DFT results

compound & symmetry & case & method & remark & result \\
\hline
dissociative electron attachment to gas-phase ScCl3 yielding Cl⁻ and ScCl2 & - & - & r2SCAN-D4//ωB97X-D3(BJ) & not checked against measurements & thermochemical threshold at 0 K 1.71 eV \\
Hf(OtBu)4 adsorbed on bare Cu(111) & - & coverage 0.67 per nm², intact & vdW-DF2 & - & shortest bond from adsorbate Hf to surface Cu 3.14 Å \\
a-Si:H with 10 at.% H (H12Si108 model) & - & reaction Si-Si + NH3 → Si-NH2 + H-Si of one molecule with one Si-Si bond, at one 2.48 Å bond picked for a low transition state, with the attacked Si bonded to 1 H and 3 Si, and the leaving Si to 4 Si at angles of 101°, 118° and 126° to the bond & rev-vdW-DF2 on r2SCAN+rVV10 geometries & barely checked against measurements; a learned potential made the glass; some cells of the glass have a lower form; probably about 0.2 eV too low, to judge by coupled cluster on molecules; the highest of 2 saddles & transition-state energy relative to the gas-phase molecule and pristine glass 0.31 eV \\
TaN & No. 225 & randomly placed Si atoms on Ta sites, 5.8 per 100 lattice sites, or 12% of the Ta sites & r2SCAN on PBEsol geometries & the perfect host distorts too; many defects may have changed form on relaxing & approximate Ta share of the projected DOS at the Fermi level 86 %; approximate N share of the projected DOS at the Fermi level 13 %; approximate Si share of the projected DOS at the Fermi level 1 % \\
Re on S's site in free-standing monolayer 2H-MoS2 & - & - & HSE06 hybrid DFT & a hybrid suits the metal reservoir poorly; not checked against measurements & formation energy when neutral (from hcp Re and α-S) 5.84 eV \\
gaseous IrO⁺ & - & quintet, cation of: iridium monoxide & B2GP-PLYP-D3(BJ)//ωB97X-D3(BJ) & the singlet is spin-contaminated, so the true gap may differ much & quintet-to-singlet electronic energy change 0.45 eV \\
methyl-functionalized amorphous SiO2 (model of SiOCH) with 2.8 Si-CH3/nm² and 1.4 OH/nm² & - & tricarbonyl(trimethylenemethane)ruthenium adsorbed on a full inhibitor layer of benzoic acid (bound by PhCOOH + OH* → C7H5O2* + H2O; 0.7 per nm²), 1.45 nm² cell, gas at 10 Pa & transition-state theory on HSE06-D3(BJ)//r2SCAN+rVV10 & not checked against measurements; one patch of a glass that a learned potential made; the slab may have a lower form; with estimated vibrations & base-10 logarithm of the equilibrium fractional coverage of the intact adsorbate at 250 °C, without reactions -7.9 \\
the reaction CH3CH(CH3)NC* + O* → CH3CH(CH2)NC* + OH* on Ni(111) & - & - & rev-vdW-DF2 & - & C-H bond length in the transition state (breaking bond) 1.50 Å; H-O bond length in the transition state (forming bond) 1.23 Å; absolute value of the transition-state imaginary frequency, frozen slab 1535 cm^-1; transition-state net Bader charge of the adsorbate -1.12 e; zero-point energy correction to the forward activation energy -0.21 eV \\
amorphous indium gallium zinc oxide with an atomic ratio of In:Ga:Zn = 5:1:6 & - & Zn atom (bonded to 4 O; to 5 O without the defect; 3.45 Å from the defect) at an O vacancy holding one H (charge -1; as H on metal; the missing O was bonded to 2 In and 2 Zn; nearest metals In at 1.6 Å, In at 1.9 Å, In at 2.5 Å, Zn at 2.5 Å and Zn at 2.8 Å) & r2SCAN meta-GGA & such values missed their lab check; a learned potential made the glass; it may ionize in a larger cell; metals trap two of the electrons, and in HSE06 such forms are almost never as stable as charge +1; includes a lasting rearrangement of the glass & C_Q(⁶⁷Zn) 16.9 MHz; quadrupolar asymmetry 0.32 \\
reaction SiCl2N(C(CH3)(NCH3))(CH3)* → SiClN(C(CH3)(NCH3))(CH3)* + Cl* on Sc/Si-terminated ScSi(010) (axes c < a < b) & - & - & rev-vdW-DF2 & this method missed its lab check & ETS − EIS, with the adsorbed reactant as initial state 0.15 eV \\
MoOCl* → MoO* + Cl* on Mo(111) & - & - & RPBE//rev-vdW-DF2 & this method puts whole depositions too far uphill & ΔEr (each adsorbed species calculated separately) -0.01 eV \\
amorphous indium gallium zinc oxide with an atomic ratio of In:Ga:Zn = 2:1:1 & - & Ga atom (neighbours O at 1.78, 1.80 and 1.85 Å; nearest metal In at 3.04 Å; 2.18 Å from the defect) at an O vacancy (charge +1; the missing O was bonded to 3 In and 1 Ga; nearest metals In at 1.9 Å, Ga at 2.2 Å, In at 2.7 Å, In at 3.4 Å and In at 3.6 Å) & LAK on r2SCAN geometries & not checked against measurements; a learned potential made the glass; the isotropic part lacks core polarization; this form is never the stable one in HSE06 & A_iso(⁶⁹Ga) 549 MHz; smallest-magnitude ⁶⁹Ga A-tensor principal value 502 MHz; principal ⁶⁹Ga HFCC (middle in magnitude) 503 MHz; largest-magnitude ⁶⁹Ga A-tensor principal component 642 MHz \\